PBEsol on HSE06 geometries run on monoclinic ZrO2 (P21/c), Co on Zr's site, charge 0, spin 5/2, about C1 symmetry, nucleus: O with 1 Co at 2.14 Å and 2 Zr at 2.26 to 2.29 Å, 2.14 Å from the atom with the most spin finished: ¹⁷O hyperfine coupling (Axx + Ayy + Azz)/3 = -13.4 MHz, A_dip(¹⁷O) (A∥ = A_iso + 2A_dip) = -11.3 MHz, ¹⁷O nuclear quadrupole coupling e²Qq/h = -5.37 MHz, spin-up minus spin-down electron count in the atom's Voronoi cell = 0.619 electrons
r2SCAN+rVV10 run on hydroxylated rutile SnO2(110), with 4.7 terminal OH and 4.7 bridging OH per nm², reaction O-H* + SnBr4 → O-SnBr3* + HBr (first ligand exchange), 1.29 nm² cell (remark: this method missed its lab check on barriers; a lower path may exist; sensitive to the slab's thickness) finished: activation barrier relative to the adsorbed state = 1.21 eV, apparent barrier referenced to separated reactants = 0.55 eV, barrier for the back reaction of the adsorbed products = 0.73 eV, energetic span δE, max(Ej − Ei) with state j after state i, desorption included = 1.21 eV
r2SCAN+rVV10 run on AsH3 on clean Pd(111), coverage 0.95 × 10¹⁴ cm⁻², molecular state (remark: at best metastable, as a reacted form is lower in r2SCAN+rVV10) finished: E_def(surface) = 0.03 eV, adsorbate preparation energy = 0.04 eV, adsorbate-surface interaction energy relative to the deformed fragments = -1.53 eV, nonlocal vdW term of the adsorption energy = -0.29 eV, ZPE change on adsorption = 0.04 eV, highest adsorbate harmonic frequency = 2139 cm^-1
r2SCAN+rVV10 run on 4H-SiC(000-1) with a monolayer of H (one on each outermost C atom), etch step (*Si)CH3 + *Si-H → *Si-*Si + CH4(g) (CH4 leaving, with a neighbour's H; once the site has reacted with 2 H2), in-plane cell area of 0.98 nm² (remark: this method missed its lab check on barriers; on the hexagonally stacked one of this polytype's two terraces) finished: activation energy = 1.43 eV